Q: What does r²SCAN give for Bi on Ge's site next to In on Ge's site in diamond-cubic Ge (Fd-3m) (at the measured lattice, charge 0, atom: Bi with 3 Ge at 2.67 Å and 1 In at 2.81 Å, part of the defect)?
A: The ground-state Bader charge of Bi is -0.06 e.

Task: estimate the r²SCAN result for a Bi atom occupying a vanadium lattice site (Bi_V) in trigonal V2N (P-31m).
Answer: Bader charge on Bi 0.01 e, local magnetic moment on Bi 0 μB, Ω_rel 12.9 Å³, minimum Bi-N distance 2.25 Å and minimum Bi-V distance 2.70 Å

Task: estimate the r²SCAN result for interstitially incorporated Bi in amorphous Ti38B25N37 (initially placed in the largest voids and relaxed, averaged over sites) (remark: a learned potential made the glass).
Answer: Bader effective charge of Bi at the easiest hop's saddle, positive for electron loss -0.41 e, Bi Bader volume in the transition state for the lowest-barrier migration hop 27.6 Å³, local moment on the Bi atom at the top of the lowest migration barrier 0 μB and nearest-neighbour distance of Bi at the saddle point of the lowest-barrier hop 2.49 Å

Q: What does r²SCAN give for Bi diffusion by exchange with a vacancy in cubic Mo3Si (Pm-3n) (replacing molybdenum, with a molybdenum-site vacancy as its partner)?
A: The Bader charge of Bi in the lowest-energy configuration is 0.10 e, the μ(Bi) in the lowest-energy state is 0 μB, the defect relaxation volume in the ground state is 3.1 Å³, the d_min(Bi-Si) in the lowest-energy configuration is 2.77 Å and the d_min(Bi-Mo) in the lowest-energy configuration is 2.84 Å.

Task: estimate the r²SCAN result for an extra Bi atom in amorphous Ru70Ta30 (relaxed from the largest voids, mean over sites) (remark: a learned potential made the glass).
Answer: Bader effective charge of Bi at the easiest hop's saddle, positive for electron loss 0.03 e, Bi Bader volume in the transition state for the lowest-barrier migration hop 20.1 Å³, local moment on the Bi atom at the top of the lowest migration barrier 0 μB and nearest-neighbour distance of Bi at the saddle point of the lowest-barrier hop 2.61 Å

Task: estimate the r²SCAN result for an extra Bi atom in amorphous W39Si23N38 (relaxed from the largest voids, mean over sites) (remark: a learned potential made the glass).
Answer: Bader effective charge of Bi at the easiest hop's saddle, positive for electron loss 0.73 e, Bi Bader volume in the transition state for the lowest-barrier migration hop 21.4 Å³, local moment on the Bi atom at the top of the lowest migration barrier 0 μB and nearest-neighbour distance of Bi at the saddle point of the lowest-barrier hop 2.33 Å

Task: estimate the r²SCAN result for Bi-for-Mo substitution in amorphous MoN (arithmetic mean over sites) (remark: a learned potential made the glass).
Answer: Bader charge on the Bi atom 0.83 e, volume enclosed by the zero-flux surfaces around Bi 18.4 Å³, magnetic moment of Bi 0 μB and d_NN of Bi 2.33 Å

Q: What does r²SCAN give for a Bi atom occupying a N lattice site (BiN) in tetragonal W2N (I4_1/amd)?
A: The Bader charge on Bi is -0.56 e, the local magnetic moment on Bi is 0 μB, the Ω_rel is 28.5 Å³, the minimum Bi-W distance is 2.47 Å and the minimum Bi-N distance is 2.86 Å.